First-principles data

[DFT-r2SCAN] amorphous InGaZnO4 of low density (4.75 g/cm³), O atom (bonded to 1 Ga and 3 Zn at 1.90 to 2.07 Å), defect-free, quenched sample 6 (remark: such values missed their lab check; a learned potential made the glass): ¹⁷O quadrupole coupling constant (C_Q) = -3.22 MHz, η_Q = 0.88
[DD-PBE0 on HSE06 geometries] wurtzite AlN, As-on-Al substitution, charge -1, spin 1/2, about Cs symmetry, nucleus: Al with 4 N at 1.83 to 1.91 Å, 3.42 Å from the atom with the most spin, mean of 2 alike (remark: this charge is never the stable one): e²qQ/h of ²⁷Al = -6.08 MHz, atomic spin population (Voronoi partitioning) = 0.001 electrons
[r2SCAN+rVV10] single Ag adatom at a close-packed step on vicinal Cu(100): step attachment energy at the ascending step edge, relative to the terrace (negative if bound to the step) = -0.407 eV
[ωB97M-V//ωB97X-D3(BJ)] gas-phase dissociative ionization e⁻ + SiMe3(nBu) → SiMe2(nBu)⁺ + CH3 + 2 e⁻ (remark: not checked against measurements): thermochemical reaction threshold ΔE(0 K) = 9.64 eV